Simulation summary

Within ωB97M-V//ωB97X-D3(BJ), the gas-phase dissociation InMe2(iPr)⁻ → InMe(iPr)⁻ + CH3 (remark: not checked against measurements) is found to have a dissociation energy D_0 of 1.74 eV.
the gas-phase dissociation IrS2⁺ (rearranged) → IrS + S⁺ was studied in ωB97M-V//ωB97X-D3(BJ) (remark: not checked against measurements; unsure, as CCSD(T) disagrees; a ground state's spin is unsure; spin-contaminated), where its dissociation energy D_0 equals 5.70 eV.
Within ωB97M-V//ωB97X-D3(BJ), anion dissociation (FeBr2(CO)⁻ → FeBr(CO) + Br⁻, gas phase) (remark: not checked against measurements) is found to have a dissociation energy D_0 of 2.24 eV.
the unimolecular decomposition VO(NH2)3⁻ → NH2 + VO(NH2)2⁻ in vacuum was studied in ωB97M-V//ωB97X-D3(BJ) (remark: not checked against measurements; unsure, as CCSD(T) disagrees), where its dissociation energy D_0 equals 3.22 eV.
Within ωB97M-V//ωB97X-D3(BJ), the gas-phase dissociation TaFCl4⁻ → TaCl4⁻ + F (remark: not checked against measurements; a ground state's spin is unsure) is found to have a dissociation energy D_0 of 5.99 eV.
the gas-phase dissociation 1-C6H12⁺ → CH3CH2CHCH2CHCH2⁺ + H (parent molecule: 1-hexene) was studied in ωB97M-V//ωB97X-D3(BJ) (remark: not checked against measurements), where its dissociation energy D_0 equals 1.67 eV.
the gas-phase dissociation LaCl3(NCMe)⁻ → LaCl2(NCMe) + Cl⁻ (NCMe: acetonitrile) was studied in ωB97M-V//ωB97X-D3(BJ) (remark: not checked against measurements), where its dissociation energy D_0 equals 2.80 eV.
Within ωB97M-V//ωB97X-D3(BJ), the gas-phase dissociation ZnEt2(PMe3)⁺ → ZnEt2⁺ + PMe3 (remark: not checked against measurements) is found to have a dissociation energy D_0 of 1.78 eV.
the gas-phase dissociation InBr3(NHMe2)⁻ → InBr3⁻ + HNMe2 was studied in ωB97M-V//ωB97X-D3(BJ) (remark: not checked against measurements), where its dissociation energy D_0 equals 0.52 eV.
the gas-phase dissociation thd⁺ (rearranged) → (CH3)3CC(O)CHCO + tBu⁺ (parent molecule: the neutral radical of the 2,2,6,6-tetramethyl-3,5-heptanedionato ligand) was studied in ωB97M-V//ωB97X-D3(BJ) (remark: not checked against measurements), where its dissociation energy D_0 equals 1.44 eV.
Within ωB97M-V//ωB97X-D3(BJ), the gas-phase reaction C2F2⁻ → C2F⁻ + F (parent molecule: difluoroacetylene) (remark: not checked against measurements) is found to have a dissociation energy D_0 of 2.77 eV.
the gas-phase dissociation SiCl3(dmp)⁺ → SiCl2(dmp) + Cl⁺ (dmp: 3-dimethylaminopropyl) was studied in ωB97M-V//ωB97X-D3(BJ) (remark: not checked against measurements), where its dissociation energy D_0 equals 9.85 eV.
Within ωB97M-V//ωB97X-D3(BJ), the unimolecular dissociation pathway SiF(NH2)⁻ → NH2⁻ + SiF in vacuum (remark: not checked against measurements; the ion is at best metastable) is found to have a dissociation energy D_0 of 3.62 eV.
Within ωB97M-V//ωB97X-D3(BJ), the gas-phase dissociation Ni(OMe)2⁻ → Ni(OMe) + OCH3⁻ (remark: not checked against measurements) is found to have a dissociation energy D_0 of 3.66 eV.
Within ωB97M-V//ωB97X-D3(BJ), the gas-phase dissociation AlMe3(PH3)⁺ → AlMe3 + PH3⁺ (remark: not checked against measurements) is found to have a dissociation energy D_0 of 2.01 eV.
the dissociation of Si(OH)2⁺ into Si(OH)⁺ and OH in the gas phase was studied in ωB97M-V//ωB97X-D3(BJ) (remark: not checked against measurements), where its dissociation energy D_0 equals 2.72 eV.
Within ωB97M-V//ωB97X-D3(BJ), the gas-phase dissociation AlMe(OMe)2⁺ → Al(OMe)2 + CH3⁺ (remark: not checked against measurements) is found to have a dissociation energy D_0 of 3.97 eV.
Within ωB97M-V//ωB97X-D3(BJ), the gas-phase dissociation SnMe(OH)⁻ → Sn(OH)⁻ + CH3 (remark: not checked against measurements) is found to have a dissociation energy D_0 of 2.26 eV.
the gas-phase dissociation GaMe2(Me-amd)⁺ → GaMe2 + Me-amd⁺ (rearranged) (Me-amd: N,N'-dimethylacetamidinato) was studied in ωB97M-V//ωB97X-D3(BJ) (remark: not checked against measurements), where its dissociation energy D_0 equals 4.95 eV.
Within ωB97M-V//ωB97X-D3(BJ), the gas-phase dissociation TMCTS⁺ → C3H13O4Si4⁺ (SMILES C[SiH]1O[SiH]O[SiH](C)O[SiH](C)O1) (rearranged) + CH3 (parent molecule: 2,4,6,8-tetramethylcyclotetrasiloxane) (remark: not checked against measurements) is found to have a dissociation energy D_0 of 0.16 eV.
the gas-phase dissociation Zr(NMe2)(OH)2⁻ → Zr(OH)2 + NMe2⁻ was studied in ωB97M-V//ωB97X-D3(BJ) (remark: not checked against measurements; a ground state's spin is unsure; more diffuse functions might bind the anion more), where its dissociation energy D_0 equals 3.75 eV.
the dissociation of gas-phase ZnFI⁺ into ZnI⁺ and F was studied in ωB97M-V//ωB97X-D3(BJ) (remark: not checked against measurements), where its dissociation energy D_0 equals 3.29 eV.
Within ωB97M-V//ωB97X-D3(BJ), the gas-phase dissociation Ta(O)Me⁺ → TaMe⁺ + O (remark: not checked against measurements) is found to have a dissociation energy D_0 of 7.44 eV.
the gas-phase dissociation InH3(py)⁻ → InH3⁻ + pyridine (py: pyridine) was studied in ωB97M-V//ωB97X-D3(BJ) (remark: not checked against measurements), where its dissociation energy D_0 equals 0.87 eV.